vanadium ruthenium rhodium germanide (VRuRhGe) (#119) by r2SCAN + SOC => magnetic anisotropy constant 0.11 MJ/m³, magnetic anisotropy energy 0.076 meV per magnetic atom
Hf2ZrCoIr2Al3 (#38) by r2SCAN => field gradient Vzz (Ir) 43.0 ×10²¹ V/m², field gradient's asymmetry (Ir) 0.04, quadrupole coupling size (Ir) 848 MHz, highest NQR line (Ir) 424 MHz
strontium rhodium platinum germanide (SrRhPtGe2) (#119) by r2SCAN => field gradient Vzz (Pt) -1.04 ×10²¹ V/m², field gradient's asymmetry (Pt) 0.00
Ti4Mn3Al intermetallic (#123) by r2SCAN => bulk modulus 132 GPa